Calculated properties

r2SCAN meta-GGA run on TiVFe4Si2 in P4/mmm finished: net moment = 0.00 μB/atom
HSE06 hybrid DFT run on copper scandium telluride (CuScTe₂) in P3m1 finished: net moment = 0.00 μB/atom
r2SCAN meta-GGA run on ordered Ga₁.₅Al₁.₅O₄ in Cm finished: net moment = 0.00 μB/atom
r²SCAN+rVV10 run on strontium tin selenide (SrSnSe₂) in C2/c finished: net moment = 0.00 μB/atom
r2SCAN meta-GGA run on bismuth dioxide (BiO₂) in F4̄3m finished: net moment = 0.00 μB/atom
r²SCAN+rVV10 run on rubidium niobium bismuth antimonide (Rb₇NbBi₂Sb₂) in Pmn2₁ finished: net moment = 0.00 μB/atom
r²SCAN+rVV10 run on gallium selenide (Ga₂Se₅) in C2 finished: net moment = 0.00 μB/atom
HSE06 hybrid DFT run on Al3 Ge1 Rb1 Sb2 in Ama2 finished: net moment = 0.00 μB/atom
r²SCANh run on BaSrHgSn in P4/nmm finished: net moment = 0.00 μB/atom
r²SCAN+rVV10 run on Rb2KTe3 in Pbam finished: net moment = 0.00 μB/atom
r2SCAN meta-GGA run on BaCuZn₁₂ intermetallic in Fm3̄c finished: net moment = 0.00 μB/atom
r²SCAN+rVV10 run on Ga2 Ge1 Mg1 N4 in Cmc2₁ finished: net moment = 0.00 μB/atom